Simulation summary

formula, symmetry, theory, remark, magnetization M [Bohr magnetons per atom]
Ag2V, Cmcm, v2-sregTM, not the ground state, 0.60
FeTiB2, Amm2, WC, -, 0.42